Calculated properties

We ran a mean-field microkinetic model on RPBE//rev-vdW-DF2 (worse than guessing on published processes) on W thermal ALD on W(110) with WO₂Cl₂ as the precursor and CH₃OH as the co-reactant (doses: 10 Pa for 2 s then 100 Pa for 10 s, with 5 s purges) (remark: this model missed its lab check; saturation is unsure, as dense layers rebuild the surface; no growth of W; that may be false, as this functional puts deposition too far uphill) and found that its net areal density of W atoms added per cycle at 100 °C is 0.00 atoms/nm², its net areal density of W atoms added per cycle at 200 °C is 0.00 atoms/nm², its net areal density of W atoms added per cycle at 300 °C is 0.00 atoms/nm² and its net areal density of W atoms added per cycle at 400 °C is 0.00 atoms/nm².